niobium vanadium oxide NbVO5 [Pmn2_1] by GGA-PBEsol (remark: doubtful: it includes the strain energy of another functional's geometry) -> ΔE_mix vs. Pmmn V2O5 and Pmmn Nb2O5 20.93 meV/atom
Zr10In3Bi3 intermetallic [P-62m], point defect Zr_Bi^0, 32-atom cell, from the pure elements by r2SCAN+SOC (remark: doubtful: it includes the strain energy of another functional's geometry) -> E_f 1.5 eV
manganese gallium vanadium selenide Mn3GaVSe8 [R3m], point defect Vac_Se^0 (next to 1 Ga, 2 Mn and 1 V), 26-atom cell by GGA-PBEsol (remark: doubtful) -> N(E) within ~0.4 eV of EF 0.500 states/eV per atom, spin polarisation in the vicinity of the Fermi level -15.02 %, total spin magnetic moment of the cell 13.56 μB, maximum spin magnetic moment on a single atom 2.847 μB
calcium titanate [R-3], point defect F_O, 1 in 24 by HSE -> calculated width of the largest electronic gap close to EF 3.371 eV, calculated energy gap between occupied and unoccupied states 1.996 eV, total spin magnetic moment of the cell 1 μB, maximum spin magnetic moment on a single atom 0.725 μB; vs experimental value: undoped CaTiO3 (perovskite): band gap = 3.5 eV (approximate value)
SrCuZn3 intermetallic [Cmcm], (100) slab, 6.0 Å film by HSE -> work function 3.3 eV
niobium boride Nb3B4 [Immm], (010) slab, 6.6 Å film by PET-OMAD-S (machine-learned potential) -> surface formation energy 3.5 J/m2
MnBi2S4 [C2/m], neutral S-on-Mn antisite (site 1 of 2), 28-atom cell by r2SCAN+rVV10 (remark: not the ground state) -> total spin magnetic moment of the cell 13 μB, maximum spin magnetic moment on a single atom 4.387 μB
In4AgAu7Bi2Sb2 [Cm] by r²SCAN -> enthalpy of formation -0.1 eV atom⁻¹
magnesium cadmium zinc selenide MgCd2Zn2Se5 [R3m], (11-20) slab, 8.3 Å film by r2SCAN+D3(BJ)-ATM -> E_vac − E_CBM 3.9 eV
CoCuAl intermetallic [P2_1/m], (100) slab, 11.5 Å film by HSE03 -> N(E) within ~0.2 eV of EF 0.316 states/eV per atom, spin polarisation in the vicinity of the Fermi level -18.74 %, maximum spin magnetic moment on a single atom 1.945 μB
LaCrS3 [Pnma], (001) surface, 13.0 Å film by optB88-vdW -> maximum spin magnetic moment on a single atom 3.055 μB
Y4Pd3Cu intermetallic [Pmm2], point defect V_Y^0 (next to 2 Cu and 5 Pd), 32-atom cell by HSE12s -> N(E) within ~0.4 eV of EF 0.592 states/eV per atom
indium aluminum antimonide In6AlSb7 [Cm] by BEEF-vdW -> calculated energy gap between occupied and unoccupied states 0.000 eV
ZrIrSi, (100) film, about 13 Å thick by optB88-vdW -> N(E) within ~0.2 eV of EF 0.668 states/eV per atom
magnesium vanadium oxide MgVO3 [Cmcm], (010) slab, 20.3 Å film by MS1 -> net magnetic moment μ 0.2 μ_B/atom
C54 titanium digermanide(001) surface [Fddd], 6.5 Å film by PET-OMat-S (machine-learned potential) -> surface formation energy 1.4 J/m2
V4N3, (100) film, about 8 Å thick, with Nb for the outermost V by PBEsol+DMFT -> largest lasting magnetic moment of any d shell in the paramagnetic regime 0.296 μB, maximum equal-time d-shell moment 1.817 μB, mass enhancement factor 1.250
Zr2I5Cl [Amm2] by rVV10 -> enthalpy of formation -1.4 eV atom⁻¹
A15 V3Ge [Pm-3n], As substituting for V, 1 in 24 by PET-MAD-S 1.6 (machine-learned potential) -> substitution energy E_sub 0.5 eV
NiCu2Sn4 intermetallic [R-3m], (0001) slab, 8.8 Å film by r2SCAN+rVV10 -> work function 4.2 eV
SrPt2SnAs [P21/m], (010) surface, 4.5 Å film by r²SCAN -> N(E) within ~0.2 eV of EF 0.362 states/eV per atom
CoAu2CuSn4 intermetallic [P3m1], (11-20) slab, 8.2 Å film by HSE -> calculated band gap Eg 0.0 eV
Ag2SiSe3(010) surface [P2_1/c], 3.4 Å film by N12 -> E_vac − E_CBM 3.4 eV
Cu14InGa intermetallic [P4/mmm], point defect Ga_Cu^0 (site 2 of 5), 32-atom cell by GGA-PBEsol -> N(E) within ~0.4 eV of EF 0.302 states/eV per atom
potassium silver oxide KAgO2 [Pmmm], point defect V_Ag^0, 32-atom cell by r²SCAN -> average outward breathing displacement of the defect's nearest neighbours 0.088 angstrom, maximum host-atom displacement 0.139 angstrom
Hf6FeTe2 [P31m], P substituting for Te, 1 in 6 by GGA-PBEsol -> N(E) within ~0.4 eV of EF 0.693 states/eV per atom
Rb3KZn2Sn2 intermetallic [Pm] by GGA-PBEsol -> direction-averaged hole mass mh (harmonic mean) 1.035 m₀
Zn5SSe2Te2(010) surface [Cm], 6.1 Å film by HSE -> calculated min. direct gap 2.830 eV
HfPtGa6 intermetallic [R-3m], point defect Ta_Hf, 12.5% Ta by GGA-PBEsol -> N(E) within ~0.4 eV of EF 0.300 states/eV per atom
magnesium zinc telluride MgZn4Te5 [I-4m2], point defect Al_Zn (site 1 of 2), 1 in 12 by SOGGA (remark: doubtful: it includes the strain energy of another functional's geometry) -> substitution energy E_sub 1.4 eV
AgCu9 intermetallic [Cmmm], point defect C_i^0, 50-atom cell by LDA -> N(E) within ~0.4 eV of EF 0.289 states/eV per atom
C15 NbCo2 [Fd-3m], Li substituting for Nb, 1 in 8 by GGA-PBEsol -> N(E) within ~0.4 eV of EF 1.418 states/eV per atom, spin polarisation in the vicinity of the Fermi level -3.69 %